Simulation summary

* β-Pt2Si, Cr_Si defect (site 1 of 2), dopant: Cr, 16.7%: BEEF-vdW (remark: doubtful: it relaxed to a cell whose proportions differ from the given one's by over 8%) DOS within ~0.4 eV of EF 0.508 states/eV per atom, degree of spin polarisation around EF 42.52 %, net μ_spin per cell 2.944 Bohr magnetons, largest local magnetic moment (spin contribution) 2.830 Bohr magnetons
* KHgS (space group C2/m, #12), (001) surface plane, 7.1-Å-thick slab: r²SCAN average nearest-neighbor distance ⟨dNN⟩ 2.834 Å, film thickness measured between the outermost atomic centers 4.426 Å, shortest interatomic distance d_min 2.676 Å